DFT results

optB86b-vdW run on Mn₃CuN in P4̄m2, tetragonal finished: N(E) within ~0.4 eV of EF = 0.861 states/eV per atom, largest local magnetic moment (spin contribution) = 2.433 Bohr magnetons [experiment: Mn3CuN (tetragonal, P4/mmm): ordered moment 2.85 μB (for Mn, Mn I and II sites, approximate)]
HSE06@PBE run on high-temperature clinoenstatite (MgSiO₃) finished: calculated electronic band gap = 6.3 eV [experiment: MgSiO3 (enstatite, Pbca): band gap 8.8 eV (300 K, normal-incidence specular reflectance)]